## Ta5Au (No. 65)
GGA-PBEsol results
lowest optical phonon at the zone centre (negative if imaginary): 79.22 cm⁻¹

## LaTi2Ir2 (No. 69)
PBEsol+DMFT results
largest lasting moment of a d shell in the paramagnet: 0.154 μB
largest instantaneous moment of a d shell: 1.578 μB
mass enhancement of the quasiparticles: 1.097

## ordered ZrS0.5Se0.5Te (No. 44)
MACE-MPA-0 (machine-learned potential) results
formation energy: -1.0 eV/atom

## Sr3NF3 (P21/m)
GGA-PBEsol results
elastic Debye temperature: 339.4 K